DFT results

With r2SCAN, we obtain for orthorhombic VCoRhIr (#47) a bulk modulus K of 260 GPa.

Calculations on tetragonal Y₂ZrP₃ (#139) with r2SCAN yield an unscreened free-carrier plasma energy ħω_p of 4.39 eV, a lowest plasmon energy ħω_pl of 17.13 eV, an absorptance averaged over the solar spectrum in the opaque limit of 59 %, a visible light transmission (VLT) through a 10 nm film of 42 %, a width of the photon-energy range with hyperbolic dispersion of 0.00 eV and a mean interband ε″ (800–2500 nm) of 5.0.

With r2SCAN, we obtain for rhombohedral SrMg₂ZnIn₄ (#166) a volume per atom of 25.5 Å^3/atom.

With r²SCAN+U, we obtain for monoclinic LiCdPuO₅ (#15) a volume per atom of 14.2 Å^3/atom.

With r²SCAN+rVV10, we obtain for triclinic copper(II) hexafluoroantimonate (CuSb₂F₁₂) (#2) a linear pressure coefficient of E_g of -40.6 meV/GPa, a calculated dE_g/d ln V of 1.13 eV, a calculated volume deformation potential of the minimum direct band gap of 1.17 eV, a volume dependence of the magnetic moment, ∂ln m/∂ln V of 0.06 and a bulk modulus of elasticity of 28.0 GPa.

Calculations on monoclinic Ca₂ZnIrO₆ (#12) with r2SCAN yield a magnetization M of 0.00 Bohr magnetons per atom.

Calculations on orthorhombic Ca₆AuGa₅ (#65) with r2SCAN yield a plasma frequency of 5.07 eV, a square root of the mean-square Fermi velocity of 7.28 ×10⁵ m/s, a bulk resistivity × electron mean free path of 15.1 ×10⁻¹⁶ Ω m², a lowest plasma frequency ω_p of 4.81 eV, a maximum Drude plasma frequency of 5.23 eV and a figure of merit ρλ along the optimal transport axis of 13.9 ×10⁻¹⁶ Ω m².

With r2SCAN, we obtain for tetragonal CsK₂FeH₆ (#139) a m_e* (∥ ab) of 1.8 m0.

Calculations on tetragonal Zr₂Ti₅Ni₂Zn (#127) with r2SCAN yield an E_form of -0.20 eV/atom.

Calculations on tetragonal Cs₂Rb₄Au₂O (#139) with r2SCAN yield a gold 5d density of states at the Fermi energy per eV per gold atom of 0.008 and an oxygen 2p density of states at the Fermi energy per eV per oxygen atom of 0.19.

Calculations on monoclinic BaB₂S₄ (#9) with r2SCAN yield an occupation n_5p per Ba atom of 6.0, a VBM-referenced center of mass of the occupied Ba 5p partial DOS of -12.07 eV, an occupation n_2p per B atom of 2.3, an occupation n_3p per S atom of 4.6 and a VBM-referenced center of mass of the occupied S 3p partial DOS of -2.31 eV.

With r2SCAN, we obtain for monoclinic Sr₃AgZn₃ (#12) a volume per atom of 28.4 Å^3/atom.

Calculations on orthorhombic La₃P₂O (#62) with r2SCAN yield a calculated band gap of 0.00 eV.

Calculations on Ac2GeBr2 (P-3m1) with r²SCAN+rVV10 shifted to the HSE06 gap yield a long-wavelength refractive index of 3.03, a clamped-ion dielectric permittivity ε(∞) of 9.20, a refractive index n (λ = 589 nm) of 2.58, a long-wavelength birefringence of 0.564, an optical birefringence at 589 nm of 0.782 and a direct optical absorption onset E_onset at 1 μm⁻¹ of 0.93 eV.

Calculations on monoclinic Ag₂CrZr₂S₆ (#13) with r2SCAN yield a largest sphere-integrated spin magnetisation of 2.74 Bohr magnetons.

With r2SCAN, we obtain for monoclinic Li₃RuO₄ (#13) an electron band mass of 11.00 m0.

Calculations on HfTe2 (R-3m) with r²SCAN+rVV10 yield a hafnium 5d density of states at the Fermi energy per eV per hafnium atom of 0.24, a tellurium 5s density of states at the Fermi energy per eV per tellurium atom of 0.003 and a tellurium 5p density of states at the Fermi energy per eV per tellurium atom of 0.090.

Calculations on rhombohedral ZrTi₃Se₆ (#148) with r2SCAN yield a volume dependence of the magnetic moment, ∂ln m/∂ln V of 4.63 and a bulk modulus of elasticity of 57.1 GPa.

With r²SCAN+rVV10, we obtain for orthorhombic Rb₅O₂Br (#63) a hole effective mass along a of 2.4 m0 and a m_h* (∥ c) of 7.1 m0.

With r2SCAN, we obtain for orthorhombic Sm₂Tl (#59) an interband imaginary permittivity ε″ at 0.5 eV of 43, an interband imaginary permittivity ε″ at 0.75 eV of 41, an interband imaginary permittivity ε″ at 1 eV of 30, an interband imaginary permittivity ε″ at 1.25 eV of 27, an interband imaginary permittivity ε″ at 1.5 eV of 25 and an interband imaginary permittivity ε″ at 2 eV of 18.

Calculations on orthorhombic CaPd₂Ge (#63) with r2SCAN yield a volume per atom of 18.7 Å^3/atom.

Calculations on monoclinic LiAg₂NpCl₈ (#10) with r²SCAN+rVV10 yield an Ag spin moment magnitude (with SOC) of 0.21 Bohr magnetons, a Np spin moment magnitude (with SOC) of 2.67 Bohr magnetons and a total spin moment (SOC included) of 1.87 μB per formula unit.

With HSE06, we obtain for orthorhombic EuAl₃CmO₇ (#35) a calculated minimum direct energy gap of 1.77 eV.

With r2SCAN, we obtain for orthorhombic Cu₄AuGa₂ (#71) a plasma frequency of 7.64 eV, a square root of the mean-square Fermi velocity of 10.2 ×10⁵ m/s, a bulk resistivity × electron mean free path of 8.86 ×10⁻¹⁶ Ω m², a lowest plasma frequency ω_p of 6.70 eV, a maximum Drude plasma frequency of 8.29 eV and a figure of merit ρλ along the optimal transport axis of 7.95 ×10⁻¹⁶ Ω m².